DFT results

Fe2GaAl [P4/mmm] / r2SCAN / relative change in magnetic moment per unit volumetric strain, (dM/M)/(dV/V): 0.77 / incompressibility K: 141 GPa
Al20Cr2Y [Fd-3m] / r2SCAN / relative change in magnetic moment per unit volumetric strain, (dM/M)/(dV/V): 3.02 / incompressibility K: 93.2 GPa
Ti6Sn5 [Immm] / r2SCAN / relative change in magnetic moment per unit volumetric strain, (dM/M)/(dV/V): 4.03 / incompressibility K: 107 GPa
AlGaMn4C2 [P-6m2] / r2SCAN / relative change in magnetic moment per unit volumetric strain, (dM/M)/(dV/V): 0.70 / incompressibility K: 165 GPa
NiMg3La4 [P4/mmm] / r2SCAN / relative change in magnetic moment per unit volumetric strain, (dM/M)/(dV/V): 1.87 / incompressibility K: 39.6 GPa
Co2MgLa2 [Cmmm] / r2SCAN / relative change in magnetic moment per unit volumetric strain, (dM/M)/(dV/V): 0.79 / incompressibility K: 42.1 GPa
FeMo5Ta6 [Immm] / r2SCAN / relative change in magnetic moment per unit volumetric strain, (dM/M)/(dV/V): 5.77 / incompressibility K: 227 GPa
NiCoHfSc [F-43m] / r2SCAN / relative change in magnetic moment per unit volumetric strain, (dM/M)/(dV/V): 1.82 / incompressibility K: 129 GPa